## VSi2 (space group No. 180), F bound to the V vacancy, F next to 3 Si
r²SCAN+rVV10 on rescaled r²SCAN geometries results
remark: not checked against measurements
binding energy of interstitial fluorine to the vacancy excluding ZPE (positive for attraction): 2.71 eV
energy released when the vacancy captures an interstitial F atom (positive if exothermic, with r²SCAN zero-point correction): 2.74 eV

## slab model of the orthorhombic Pca21 Hf0.5Zr0.5O2 (100) surface (free-standing, 6 cation layers), polar axis c, Hf and Zr in alternate planes, 1×2 cell, bare, doped with 2 Sm for Hf and 1 O vacancy per 51 Å² cell, dopants in the second cation layer at the face with the lower vacuum level before doping
r²SCAN+rVV10 results
remark: not checked against measurements
ΔE_sol for host + bixbyite Sm2O3 → Sm-doped host + monoclinic HfO2: 0.626 eV per Sm
change with doping in E_vac(high) − E_vac(low), with high and low denoting the faces as ranked before doping: 0.53 eV

## amorphous InGaZnO4 cooled from the melt at 270 K/ps, O atom (neighbours Ga at 1.84 Å (which has 4 O), Zn at 1.99 Å (4 O), Zn at 2.04 Å (4 O); 1.84 Å from the defect) at an O vacancy with one H 4.0 Å away (charge +1; as H on metal; the missing O was bonded to 1 In and 2 Zn; the metals nearest to the vacant site are Zn at 1.8 Å, In at 2.2 Å, Zn at 2.3 Å, In at 2.8 Å and Ga at 3.1 Å)
r²SCAN ΔSCF results
remark: not checked against measurements; a learned potential made the glass; includes a lasting rearrangement of the glass; without the cell's charged background, about 0.2 eV higher per unit of positive charge
XPS chemical shift ΔEb of the O 1s level relative to its mean in the defect-free film: 0.03 eV

## MgO (space group Fm-3m), Mn on Mg's site, charge 0, spin 5/2, about Oh symmetry, nucleus: Mg with 6 O at 2.06 to 2.11 Å, 4.22 Å from the atom with the most spin, mean of 6 alike
HSE06 results
²⁵Mg nuclear quadrupole coupling constant: -1.89 MHz
EFG asymmetry (Vxx − Vyy)/Vzz: 0.00
spin density integrated over the atom's Voronoi cell: 0.004 electrons
spin-up minus spin-down s occupation in the atom's PAW sphere: 0.001 electrons
PAW-sphere p spin population of the atom: 0.001 electrons

## MoSi2 (space group No. 139), substrate-free layer, 2.94 nm thick, parallel to the (110) plane, 13 atomic layers, with 5.6 F atoms/nm² adsorbed in an ordered layer on the top face
r2SCAN results
z(F) − z(highest film atom): 1.66 Å
d_min(F_ads–Si): 1.66 Å

## SiH2Cl2* → SiH2Cl* + Cl* on the Si-terminated NiSi2(111) surface with 1.7 PF3/nm² preadsorbed, 1.15 nm² cell
harmonic transition-state theory on optB88-vdW//rev-vdW-DF2 results
remark: the same calculation in rev-vdW-DF2 missed its lab check on clean surfaces' barriers; any barrier to entering the layer is left out; only an estimate, as no saddle converged
log10 of the probability of reaction per impinging gas molecule at 300 °C, provided the layer does not block it: -3.6

## ordered Hf0.5Zr0.5O2 (space group No. 7), H interstitial complexed with an Y-on-Zr substitution (H_i–Y_Zr), polar orthorhombic phase, Hf and Zr in alternate (001) planes, charge -1, spin 1/2, about C1 symmetry, nucleus: Hf with 7 O at 2.04 to 2.28 Å and 1 H at 2.40 Å, 3.38 Å from the atom with the most spin
r²SCAN on HSE06 geometries results
remark: hardly checked against measurements for such a metal; this charge is never the stable one; the isotropic part lacks core polarization
A_iso(¹⁷⁷Hf): -12.5 MHz
¹⁷⁷Hf anisotropic hyperfine parameter b (A∥ = a + 2b): 0.71 MHz

## the reaction MoO2Br2* → MoO2Br* + Br* on Mo(110) precovered with 3.6 C2H5 per nm², 1.12 nm² cell
harmonic transition-state theory on RPBE//rev-vdW-DF2 results
remark: the layer rearranges into a higher form than its reference, and a lower one may exist; the saddle has no imaginary mode on a rigid slab; may be too fast, as any rise to the separated fragments isn't counted
log10 of the rate constant of the forward reaction in s⁻¹ at 200 °C: 8.8
log10 of the rate constant of the forward reaction in s⁻¹ at 300 °C: 9.5
log10 of the rate constant of the forward reaction in s⁻¹ at 400 °C: 10.0

## a parallel bilayer of H-WTe2 on SnS2 in AbC AbA stacking, sites lettered from the bottom, anions in capitals, strained to a common lattice
r²SCAN+rVV10 results
remark: not checked against measurements; rough, as the gap is nearly or fully closed
interlayer distance between facing atomic planes: 3.332 Å
electrostatic potential jump from the vacuum below to the vacuum above: 140.2 mV
interlayer shear mode of rigid layers: 14.8 cm^-1
rigid-layer LBM frequency: 25.9 cm^-1
areal density of electrons transferred from the bottom to the top layer: -5.27 ×10¹² cm⁻²

## amorphous InZnO_x (In/Zn = 1/5), In atom (bonded to 6 O; 3.86 Å from the defect) at two interstitial H from a split H2 (charge 0; as one H on metal and a hydroxyl; the metals nearest to either H are Zn at 1.7 Å, Zn at 1.7 Å, Zn at 2.3 Å, Zn at 2.4 Å and Zn at 2.6 Å)
LAK on r²SCAN geometries results
remark: such values missed their lab check, which had only other elements; a learned potential made the glass
QCC C_Q for In-115: 145 MHz

## alpha-quartz SiO2 (space group P3221), C on O's site next to P on Si's site, in its lowest form at each charge
HSE06 results
remark: the supercell may bias an open shell's anisotropy; not checked against measurements
gradient of formation energy against tensile biaxial strain, (001) plane, charge +1, p-type limit (EF at VBM): 7 meV/%
rate of change of the formation energy with uniaxial-stress tensile strain along [100], q = +1, Fermi energy at the valence band edge, lowest value over orientations: -16 meV/%
max. dE_f/dε over orientations (uniaxial stress ∥ [100], tensile ε > 0, q = +1, EF = E_VBM): 23 meV/%

## amorphous InGaO_x (In/Ga = 1/5), nearest metal to an H on metal at an O vacancy holding two H (charge +2)
r²SCAN ΔSCF results
remark: not checked against measurements; a learned potential made the glass; some sites include a lasting rearrangement of the glass
site-to-site variation (1σ) in the Ga 2p core-level shift across the 9 sites where the atom in question is Ga: 0.23 eV